Computed values

Crystal & Space group & System & Functional & Remark & Result \\
\hline
PdGeS & Pca2$_{1}$, no. 29 & point defect S$_\text{Pd}$[0], supercell size: 24 atoms & r2SCAN meta-GGA & - & average outward displacement of the defect's nearest neighbors 0.142 angstrom; maximum host-atom displacement 0.204 angstrom \\
CaZr3N4 & P63/mmc & neutral N vacancy (next to 6 Zr), 48-atom cell & r2SCAN meta-GGA & - & average outward displacement of the defect's nearest neighbors 0.086 angstrom; maximum host-atom displacement 0.105 angstrom \\
Ni$_{7}$GaP$_{2}$ & I4/mmm, no. 139 & point defect Vac$_\text{Ni}$[0] (10-fold site), supercell size: 50 atoms & r2SCAN meta-GGA & - & average outward displacement of the defect's nearest neighbors -0.009 angstrom; maximum host-atom displacement 0.056 angstrom \\
LiInPb$_{2}$O$_{6}$ & R3, no. 146 & point defect In$_\text{Pb}$[0] (site 2 of 2), supercell size: 30 atoms & r2SCAN meta-GGA & - & average outward displacement of the defect's nearest neighbors -0.011 angstrom; maximum host-atom displacement 0.060 angstrom \\
NiAg5Cu6Sn4 & Pm & neutral Ag vacancy (site 4 of 5), 32-atom cell & DFT (PBEsol) & - & average outward displacement of the defect's nearest neighbors -0.088 angstrom; maximum host-atom displacement 0.251 angstrom \\
Mg$_{3}$RhPt$_{2}$ & P-3m1, no. 164 & point defect Vac$_\text{Pt}$[0] (site 2 of 3), supercell size: 48 atoms & r2SCAN meta-GGA & - & average outward displacement of the defect's nearest neighbors -0.049 angstrom; maximum host-atom displacement 0.051 angstrom \\
Hf$_{3}$RhCoCuAl$_{3}$ & P-6, no. 174 & point defect Al$_\text{Hf}$[0], supercell size: 27 atoms & r2SCAN meta-GGA & - & average outward displacement of the defect's nearest neighbors -0.055 angstrom; maximum host-atom displacement 0.193 angstrom \\
ordered Sr$_{0.75}$Ca$_{0.25}$Ag & P4/mmm, no. 123 & point defect Vac$_\text{Sr}$[0] (site 1 of 3), supercell size: 32 atoms & r2SCAN meta-GGA & - & average outward displacement of the defect's nearest neighbors 0.182 angstrom; maximum host-atom displacement 0.252 angstrom \\
Mg$_{4}$As$_{3}$ & I-43d, no. 220 & point defect Vac$_\text{As}$[0], supercell size: 56 atoms & r2SCAN meta-GGA & - & average outward displacement of the defect's nearest neighbors 0.198 angstrom; maximum host-atom displacement 0.289 angstrom \\
In4N2AsSb & Pmm2 & neutral As vacancy, 32-atom cell & r2SCAN meta-GGA & - & average outward displacement of the defect's nearest neighbors -0.259 angstrom; maximum host-atom displacement 0.480 angstrom \\
Li5NBr2 & Immm & neutral N-on-Br antisite, 40-atom cell & r2SCAN meta-GGA & - & average outward displacement of the defect's nearest neighbors -0.523 angstrom; maximum host-atom displacement 0.714 angstrom \\
HfV$_{3}$O$_{8}$ & Cm, no. 8 & point defect Va$_\text{V}$[0] (site 2 of 3), supercell size: 36 atoms & r2SCAN meta-GGA & - & average outward displacement of the defect's nearest neighbors 0.187 angstrom; maximum host-atom displacement 0.451 angstrom \\
Rh$_{3}$Cu & P-6m2, no. 187 & point defect Vac$_\text{Rh}$[0] (next to 3 Cu and 9 Rh), supercell size: 36 atoms & r2SCAN meta-GGA & - & average outward displacement of the defect's nearest neighbors -0.038 angstrom; maximum host-atom displacement 0.062 angstrom \\
Ti5Te8 & C2/m & neutral Ti vacancy (8-fold site), 26-atom cell & r2SCAN meta-GGA & - & average outward displacement of the defect's nearest neighbors 0.001 angstrom; maximum host-atom displacement 0.124 angstrom \\
CsCrVCl6 & P312 & neutral Cl vacancy, 27-atom cell & r2SCAN meta-GGA & - & average outward displacement of the defect's nearest neighbors 0.191 angstrom; maximum host-atom displacement 0.409 angstrom \\
Nb$_{4}$W$_{3}$ & P1, no. 1 & point defect Vac$_\text{Nb}$[0] (site 2 of 4), supercell size: 35 atoms & r2SCAN meta-GGA & - & average outward displacement of the defect's nearest neighbors -0.036 angstrom; maximum host-atom displacement 0.134 angstrom \\
La$_{8}$RhGe$_{5}$ & I-4, no. 82 & point defect Rh$_\text{La}$[0] (9-fold site), supercell size: 28 atoms & r2SCAN meta-GGA & - & average outward displacement of the defect's nearest neighbors -0.121 angstrom; maximum host-atom displacement 0.805 angstrom \\
MgPd2Zn & I4/mmm & neutral Mg-on-Zn antisite, 32-atom cell & r2SCAN meta-GGA & - & average outward displacement of the defect's nearest neighbors 0.029 angstrom; maximum host-atom displacement 0.030 angstrom \\
Ti2ZnMnO6 & R3 & neutral O vacancy (VO) (site 2 of 2), 40-atom supercell & r2SCAN meta-GGA & - & average outward displacement of the defect's nearest neighbors -0.114 angstrom; maximum host-atom displacement 0.689 angstrom \\
Hf2ZrNbN4 & I-4m2 & neutral N vacancy (next to 3 Hf, 1 Nb and 2 Zr), 32-atom cell & r2SCAN meta-GGA & - & average outward displacement of the defect's nearest neighbors -0.004 angstrom; maximum host-atom displacement 0.085 angstrom \\
PdAu$_{3}$In$_{3}$Sn$_{3}$ & P3m1, no. 156 & point defect Vac$_\text{Sn}$[0] (4-fold site), supercell size: 30 atoms & r2SCAN meta-GGA & - & average outward displacement of the defect's nearest neighbors 0.052 angstrom; maximum host-atom displacement 0.205 angstrom \\
Cd5HgSe5Te & Cm & neutral Se vacancy (site 3 of 5), 36-atom cell & DFT (PBEsol) & - & average outward displacement of the defect's nearest neighbors -0.343 angstrom; maximum host-atom displacement 0.829 angstrom \\
GaAlNAs & P222$_{1}$, no. 17 & point defect Vac$_\text{Ga}$[0], supercell size: 32 atoms & r2SCAN meta-GGA & doubtful: the result may have an error that comes from the set-up or the analysis & average outward displacement of the defect's nearest neighbors 0.363 angstrom \\
CaMo$_{6}$Te$_{6}$ & P-6, no. 174 & point defect Vac$_\text{Te}$[0] (site 1 of 2), supercell size: 26 atoms & r2SCAN meta-GGA & - & average outward displacement of the defect's nearest neighbors 0.009 angstrom; maximum host-atom displacement 0.167 angstrom \\